Calculated properties

Y3Mg3PdPtCu [P-6]; DFT (r2SCAN); free-carrier plasma energy without interband screening 3.61 eV; minimum Drude plasma frequency over polarization directions 2.83 eV; energy of the lowest-lying plasmon 11.89 eV; plasmonic quality factor −ε<sub>1</sub>/ε<sub>2</sub> at 633 nm 0.53; solar absorptance of an opaque sample 35 %; luminous transmittance T<sub>lum</sub> for a 10 nm thin film 30 %
Al<sub>7</sub>In<sub>6</sub> [R-3m]; DFT (r2SCAN); free-carrier plasma energy without interband screening 9.00 eV; minimum Drude plasma frequency over polarization directions 8.76 eV; energy of the lowest-lying plasmon 12.66 eV; plasmonic quality factor −ε<sub>1</sub>/ε<sub>2</sub> at 633 nm 3.8; solar absorptance of an opaque sample 7 %; luminous transmittance T<sub>lum</sub> for a 10 nm thin film 11 %
ordered CuGa<sub>1.5</sub>Al<sub>0.5</sub> [P-4m2]; DFT (r2SCAN); free-carrier plasma energy without interband screening 8.34 eV; minimum Drude plasma frequency over polarization directions 8.12 eV; energy of the lowest-lying plasmon 14.76 eV; solar absorptance of an opaque sample 24 %; luminous transmittance T<sub>lum</sub> for a 10 nm thin film 16 %; width of the hyperbolic region 0.00 eV
Au2InSb [Amm2]; DFT (r2SCAN); free-carrier plasma energy without interband screening 7.35 eV; minimum Drude plasma frequency over polarization directions 6.38 eV; energy of the lowest-lying plasmon 11.01 eV; plasmonic quality factor −ε<sub>1</sub>/ε<sub>2</sub> at 633 nm 1.3; solar absorptance of an opaque sample 22 %; luminous transmittance T<sub>lum</sub> for a 10 nm thin film 19 %
Ir<sub>2</sub>SrSb<sub>2</sub> [C2/m]; DFT (r2SCAN); free-carrier plasma energy without interband screening 3.77 eV; minimum Drude plasma frequency over polarization directions 3.07 eV; energy of the lowest-lying plasmon 15.74 eV; solar absorptance of an opaque sample 54 %; luminous transmittance T<sub>lum</sub> for a 10 nm thin film 29 %; width of the hyperbolic region 0.00 eV
Zn<sub>3</sub>Ag<sub>2</sub>Sc<sub>3</sub> [P-62m]; DFT (r2SCAN); free-carrier plasma energy without interband screening 4.13 eV; minimum Drude plasma frequency over polarization directions 2.91 eV; energy of the lowest-lying plasmon 12.24 eV; plasmonic quality factor −ε<sub>1</sub>/ε<sub>2</sub> at 633 nm 0.49; solar absorptance of an opaque sample 36 %; luminous transmittance T<sub>lum</sub> for a 10 nm thin film 33 %
Mo3CrB4 [Amm2]; DFT (r2SCAN); free-carrier plasma energy without interband screening 4.36 eV; minimum Drude plasma frequency over polarization directions 4.14 eV; plasmonic quality factor −ε<sub>1</sub>/ε<sub>2</sub> at 633 nm 0.14; solar absorptance of an opaque sample 38 %; luminous transmittance T<sub>lum</sub> for a 10 nm thin film 21 %; width of the hyperbolic region 0.00 eV
Zr<sub>3</sub>Mg [Pmmn]; DFT (r2SCAN); free-carrier plasma energy without interband screening 2.25 eV; minimum Drude plasma frequency over polarization directions 2.12 eV; energy of the lowest-lying plasmon 15.00 eV; plasmonic quality factor −ε<sub>1</sub>/ε<sub>2</sub> at 633 nm 0.07; solar absorptance of an opaque sample 38 %; luminous transmittance T<sub>lum</sub> for a 10 nm thin film 19 %
SnLa<sub>2</sub>SrN [P4/mmm]; r2SCAN+rVV10; free-carrier plasma energy without interband screening 3.23 eV; minimum Drude plasma frequency over polarization directions 2.99 eV; energy of the lowest-lying plasmon 11.23 eV; solar absorptance of an opaque sample 58 %; luminous transmittance T<sub>lum</sub> for a 10 nm thin film 36 %; width of the hyperbolic region 0.00 eV
IrCr<sub>3</sub>Nb<sub>2</sub> [P6<sub>3</sub>/mmc]; DFT (r2SCAN); free-carrier plasma energy without interband screening 1.60 eV; energy of the lowest-lying plasmon 10.20 eV; solar absorptance of an opaque sample 37 %; luminous transmittance T<sub>lum</sub> for a 10 nm thin film 14 %; width of the hyperbolic region 0.00 eV; average interband contribution to Im(ε) in the 800–2500 nm range 61
Y3Mg3Pt2Cu [P-62m]; DFT (r2SCAN); free-carrier plasma energy without interband screening 3.79 eV; minimum Drude plasma frequency over polarization directions 2.99 eV; plasmonic quality factor −ε<sub>1</sub>/ε<sub>2</sub> at 633 nm 0.36; solar absorptance of an opaque sample 35 %; luminous transmittance T<sub>lum</sub> for a 10 nm thin film 27 %; average interband contribution to Im(ε) in the 800–2500 nm range 41
LaAu2GaAl [P4/nmm]; DFT (r2SCAN); free-carrier plasma energy without interband screening 4.88 eV; minimum Drude plasma frequency over polarization directions 3.24 eV; energy of the lowest-lying plasmon 11.86 eV; plasmonic quality factor −ε<sub>1</sub>/ε<sub>2</sub> at 633 nm 0.39; solar absorptance of an opaque sample 37 %; luminous transmittance T<sub>lum</sub> for a 10 nm thin film 30 %
Cu<sub>2</sub>MgSr<sub>2</sub> [Immm]; DFT (r2SCAN); free-carrier plasma energy without interband screening 4.34 eV; minimum Drude plasma frequency over polarization directions 3.33 eV; energy of the lowest-lying plasmon 8.56 eV; plasmonic quality factor −ε<sub>1</sub>/ε<sub>2</sub> at 633 nm 1.2; solar absorptance of an opaque sample 30 %; luminous transmittance T<sub>lum</sub> for a 10 nm thin film 45 %
TiRuP [Pnma]; DFT (r2SCAN); free-carrier plasma energy without interband screening 2.68 eV; minimum Drude plasma frequency over polarization directions 2.44 eV; energy of the lowest-lying plasmon 7.70 eV; solar absorptance of an opaque sample 45 %; luminous transmittance T<sub>lum</sub> for a 10 nm thin film 18 %; width of the hyperbolic region 0.00 eV
InSc<sub>2</sub>P [R-3m]; DFT (r2SCAN); free-carrier plasma energy without interband screening 4.01 eV; minimum Drude plasma frequency over polarization directions 3.13 eV; energy of the lowest-lying plasmon 15.07 eV; solar absorptance of an opaque sample 51 %; luminous transmittance T<sub>lum</sub> for a 10 nm thin film 27 %; width of the hyperbolic region 0.00 eV
Ga<sub>3</sub>AgPt<sub>4</sub>Y<sub>2</sub> [P-4m2]; DFT (r2SCAN); free-carrier plasma energy without interband screening 4.23 eV; minimum Drude plasma frequency over polarization directions 3.95 eV; energy of the lowest-lying plasmon 13.54 eV; plasmonic quality factor −ε<sub>1</sub>/ε<sub>2</sub> at 633 nm 0.47; solar absorptance of an opaque sample 38 %; luminous transmittance T<sub>lum</sub> for a 10 nm thin film 38 %
Zn<sub>2</sub>Rh<sub>7</sub>Ca<sub>3</sub> [R-3m]; DFT (r2SCAN); free-carrier plasma energy without interband screening 3.26 eV; minimum Drude plasma frequency over polarization directions 1.81 eV; energy of the lowest-lying plasmon 9.75 eV; plasmonic quality factor −ε<sub>1</sub>/ε<sub>2</sub> at 633 nm 0.57; solar absorptance of an opaque sample 31 %; luminous transmittance T<sub>lum</sub> for a 10 nm thin film 20 %
ordered PdIn<sub>0.2</sub>Al<sub>0.8</sub> [P4/mmm]; DFT (r2SCAN); free-carrier plasma energy without interband screening 7.50 eV; minimum Drude plasma frequency over polarization directions 6.68 eV; energy of the lowest-lying plasmon 17.10 eV; plasmonic quality factor −ε<sub>1</sub>/ε<sub>2</sub> at 633 nm 2.4; solar absorptance of an opaque sample 28 %; luminous transmittance T<sub>lum</sub> for a 10 nm thin film 59 %
Cu2Ag3Zn4 [C2/m]; DFT (r2SCAN); free-carrier plasma energy without interband screening 7.61 eV; minimum Drude plasma frequency over polarization directions 6.75 eV; energy of the lowest-lying plasmon 10.02 eV; plasmonic quality factor −ε<sub>1</sub>/ε<sub>2</sub> at 633 nm 2.9; solar absorptance of an opaque sample 19 %; luminous transmittance T<sub>lum</sub> for a 10 nm thin film 44 %
Pt<sub>5</sub>Sc<sub>4</sub> [P6<sub>3</sub>/mcm]; DFT (r2SCAN); free-carrier plasma energy without interband screening 3.34 eV; minimum Drude plasma frequency over polarization directions 3.24 eV; energy of the lowest-lying plasmon 12.02 eV; plasmonic quality factor −ε<sub>1</sub>/ε<sub>2</sub> at 633 nm 0.21; solar absorptance of an opaque sample 41 %; luminous transmittance T<sub>lum</sub> for a 10 nm thin film 22 %
Ca2Cu3AuGa4 [P-4m2]; DFT (r2SCAN); free-carrier plasma energy without interband screening 5.91 eV; minimum Drude plasma frequency over polarization directions 4.44 eV; energy of the lowest-lying plasmon 12.43 eV; plasmonic quality factor −ε<sub>1</sub>/ε<sub>2</sub> at 633 nm 1.2; solar absorptance of an opaque sample 25 %; luminous transmittance T<sub>lum</sub> for a 10 nm thin film 32 %
Heusler Co2ZrSn [Fm-3m]; DFT (r2SCAN); free-carrier plasma energy without interband screening 3.18 eV; energy of the lowest-lying plasmon 17.40 eV; solar absorptance of an opaque sample 54 %; luminous transmittance T<sub>lum</sub> for a 10 nm thin film 19 %; average interband contribution to Im(ε) in the 800–2500 nm range 8.3
SmNi2Ge2 [I4/mmm]; DFT (r2SCAN); free-carrier plasma energy without interband screening 4.88 eV; minimum Drude plasma frequency over polarization directions 4.42 eV; energy of the lowest-lying plasmon 15.82 eV; solar absorptance of an opaque sample 46 %; luminous transmittance T<sub>lum</sub> for a 10 nm thin film 41 %; width of the hyperbolic region 0.00 eV
AuPdSr<sub>2</sub>P<sub>2</sub> [P-6m2]; DFT (r2SCAN); free-carrier plasma energy without interband screening 3.80 eV; minimum Drude plasma frequency over polarization directions 0.20 eV; energy of the lowest-lying plasmon 1.70 eV; extent of the optically clear region above the plasmon energy 0.00 eV; solar absorptance of an opaque sample 57 %; luminous transmittance T<sub>lum</sub> for a 10 nm thin film 41 %
La8As3Te4S [R-3m]; r2SCAN+rVV10; free-carrier plasma energy without interband screening 2.97 eV; minimum Drude plasma frequency over polarization directions 2.47 eV; energy of the lowest-lying plasmon 1.55 eV; extent of the optically clear region above the plasmon energy 0.00 eV; solar absorptance of an opaque sample 61 %; luminous transmittance T<sub>lum</sub> for a 10 nm thin film 67 %
La3Rh4Sn13 [Pm-3n]; DFT (r2SCAN); free-carrier plasma energy without interband screening 1.88 eV; energy of the lowest-lying plasmon 14.15 eV; solar absorptance of an opaque sample 40 %; luminous transmittance T<sub>lum</sub> for a 10 nm thin film 16 %; average interband contribution to Im(ε) in the 800–2500 nm range 45
AgSr<sub>3</sub>N [Pm-3m]; r2SCAN+rVV10; free-carrier plasma energy without interband screening 3.32 eV; energy of the lowest-lying plasmon 4.35 eV; extent of the optically clear region above the plasmon energy 0.00 eV; solar absorptance of an opaque sample 56 %; luminous transmittance T<sub>lum</sub> for a 10 nm thin film 64 %; average interband contribution to Im(ε) in the 800–2500 nm range 7.9
Ca<sub>4</sub>SbTe<sub>3</sub> [Pm-3m]; r2SCAN+rVV10; free-carrier plasma energy without interband screening 2.22 eV; energy of the lowest-lying plasmon 1.17 eV; extent of the optically clear region above the plasmon energy 0.00 eV; solar absorptance of an opaque sample 76 %; luminous transmittance T<sub>lum</sub> for a 10 nm thin film 89 %; average interband contribution to Im(ε) in the 800–2500 nm range 5.4
Al<sub>2</sub>GaZnLa [I-4m2]; DFT (r2SCAN); free-carrier plasma energy without interband screening 3.63 eV; minimum Drude plasma frequency over polarization directions 2.70 eV; energy of the lowest-lying plasmon 13.30 eV; solar absorptance of an opaque sample 37 %; luminous transmittance T<sub>lum</sub> for a 10 nm thin film 16 %; width of the hyperbolic region 0.00 eV
Rh<sub>3</sub>CeB<sub>2</sub> [P6/mmm]; DFT (r2SCAN); free-carrier plasma energy without interband screening 4.32 eV; minimum Drude plasma frequency over polarization directions 2.70 eV; energy of the lowest-lying plasmon 13.09 eV; plasmonic quality factor −ε<sub>1</sub>/ε<sub>2</sub> at 633 nm 0.06; solar absorptance of an opaque sample 43 %; luminous transmittance T<sub>lum</sub> for a 10 nm thin film 26 %
Ga<sub>3</sub>Zn<sub>3</sub>Pd<sub>2</sub>Rh [P-62m]; DFT (r2SCAN); free-carrier plasma energy without interband screening 5.71 eV; minimum Drude plasma frequency over polarization directions 4.89 eV; energy of the lowest-lying plasmon 15.01 eV; plasmonic quality factor −ε<sub>1</sub>/ε<sub>2</sub> at 633 nm 0.26; solar absorptance of an opaque sample 34 %; luminous transmittance T<sub>lum</sub> for a 10 nm thin film 28 %
Sn<sub>2</sub>Cu<sub>2</sub>HfSc [P3m1]; DFT (r2SCAN); free-carrier plasma energy without interband screening 2.92 eV; minimum Drude plasma frequency over polarization directions 2.74 eV; energy of the lowest-lying plasmon 14.11 eV; solar absorptance of an opaque sample 50 %; luminous transmittance T<sub>lum</sub> for a 10 nm thin film 23 %; width of the hyperbolic region 0.00 eV